First-principles data

## lanthanum uranium selenide (LaUSe2) (#166)
r2SCAN, with faces that PET-OMat relaxed and DFT didn't results
formation energy of a 5 nm nanoparticle (slabs relaxed with an MLIP only): -1.712 eV/atom